Calculated properties

r2SCAN+rVV10 with HSE06 band edges run on cubic cadmium(II) telluride, O at an interstitial site (O_i), with the pure elements as reservoirs (remark: a lower state may be missing; not checked against measurements) finished: formation energy for E_F in the middle of the band gap = -0.09 eV, ground-state defect charge for E_F − E_V = E_g/2 = 0.00 e
rev-vdW-DF2 with HSE06 band edges run on lead zirconate titanate 50/50 in R3m, No. 160, Gd at the Pb position (Gd_Pb), on the 3a site with 9 O neighbours at a mean 2.77 Å, with the pure elements as reservoirs (remark: the guest's 4f shell is frozen; not checked against measurements) finished: formation energy for E_F in the middle of the band gap = -5.35 eV, ground-state defect charge for E_F − E_V = E_g/2 = 1 e
r2SCAN+rVV10 with HSE06 band edges run on MgSe2Zn in P-4m2, No. 115, As at the Zn position (As_Zn), an ordered alloy, with the pure elements as reservoirs (remark: not checked against measurements) finished: formation energy for E_F in the middle of the band gap = 2.81 eV, ground-state defect charge for E_F − E_V = E_g/2 = 1 e
HSE06 run on CuAu-ordered AlAs2Ga, Pd at the Ga position (Pd_Ga), an ordered alloy, with the pure elements as reservoirs (remark: a hybrid suits this metal reservoir poorly; not checked against measurements) finished: formation energy for E_F in the middle of the band gap = 1.96 eV, ground-state defect charge for E_F − E_V = E_g/2 = -1 e, defect formation energy at the valence band maximum (q = +1) = 1.98 eV, defect formation energy at the valence band maximum (q = 0) = 2.22 eV, defect formation energy at the valence band maximum (q = -1) = 2.89 eV, defect formation energy at the valence band maximum (q = -2) = 4.24 eV
r2SCAN with HSE06 band edges run on Al7GaN8 in Cm, No. 8, Au at an interstitial site (Au_i), an ordered alloy, with the pure elements as reservoirs (remark: a lower state may be missing; not checked against measurements) finished: formation energy for E_F in the middle of the band gap = 8.24 eV, ground-state defect charge for E_F − E_V = E_g/2 = 1 e
rev-vdW-DF2 with HSE06 band edges run on MgSe4Zn3 in P-43m, No. 215, Be at the Zn position (Be_Zn), an ordered alloy, with the pure elements as reservoirs (remark: not checked against measurements) finished: formation energy for E_F in the middle of the band gap = -0.14 eV, ground-state defect charge for E_F − E_V = E_g/2 = 0.00 e
HSE06 run on AlGa3P4 in P-43m, No. 215, Sb at the P position (Sb_P), an ordered alloy, with the pure elements as reservoirs (remark: not checked against measurements) finished: formation energy for E_F in the middle of the band gap = 1.20 eV, ground-state defect charge for E_F − E_V = E_g/2 = 0.00 e, defect formation energy at the valence band maximum (q = 0) = 1.20 eV
HSE06 run on HfZrO4 in Cmmm, interstitial Pt, with the pure elements as reservoirs (remark: a lower state may be missing; a hybrid suits this metal reservoir poorly; not checked against measurements) finished: formation energy for E_F in the middle of the band gap = 4.06 eV, ground-state defect charge for E_F − E_V = E_g/2 = 2 e, defect formation energy at the valence band maximum (q = +4) = -5.37 eV, defect formation energy at the valence band maximum (q = +2) = -1.30 eV, defect formation energy at the valence band maximum (q = 0) = 4.61 eV, defect formation energy at the valence band maximum (q = -2) = 13.10 eV
HSE06 run on Al3InP4 in P-43m, No. 215, Gd at the Al position (Gd_Al), an ordered alloy, with the pure elements as reservoirs (remark: the guest's 4f shell is frozen; not checked against measurements) finished: formation energy for E_F in the middle of the band gap = -0.15 eV, ground-state defect charge for E_F − E_V = E_g/2 = 0.00 e, defect formation energy at the valence band maximum (q = 0) = -0.15 eV
r2SCAN+rVV10 with HSE06 band edges run on rhombohedral dibismuth triselenide in R-3m, No. 166, Ca at the Bi position (Ca_Bi), with the pure elements as reservoirs (remark: not checked against measurements) finished: formation energy for E_F in the middle of the band gap = -3.22 eV, ground-state defect charge for E_F − E_V = E_g/2 = -1 e
rev-vdW-DF2 with HSE06 band edges run on orthorhombic diantimony triselenide, Bi at the Sb position (Bi_Sb), on the 4c site with 6 Se neighbours at a mean 2.95 Å, with the pure elements as reservoirs (remark: not checked against measurements) finished: formation energy for E_F in the middle of the band gap = -0.27 eV, ground-state defect charge for E_F − E_V = E_g/2 = 0.00 e
r2SCAN+rVV10 with HSE06 band edges run on rhombohedral diantimony tritelluride, Pb at the Sb position (Pb_Sb), with the pure elements as reservoirs (remark: an unsure finite-size correction; not checked against measurements) finished: formation energy for E_F in the middle of the band gap = -0.74 eV, ground-state defect charge for E_F − E_V = E_g/2 = -1 e